{"compound": "reduced-density amorphous InGaZnO4 (ρ = 4.75 g cm⁻³)", "system": "Ga atom (neighbours O at 1.80, 1.83, 1.89 and 1.91 Å; nearest metal Zn at 3.04 Å; 2.96 Å from the defect) at interstitial H (charge 0; as H on metal; nearest metals In at 1.8 Å, Ga at 3.0 Å, Ga at 3.6 Å, Zn at 3.6 Å and Zn at 4.3 Å)", "method": "r2SCAN", "remark": "a learned potential made the glass; the structure isn't a minimum in HSE06; this form is never the stable one in HSE06", "spin-up minus spin-down s-electron count in the atomic PAW sphere [electrons]": -0.002, "n_p↑ − n_p↓ within the atomic PAW sphere [electrons]": -0.002, "atomic d spin population ρ_d within the PAW radius [electrons]": 0.001}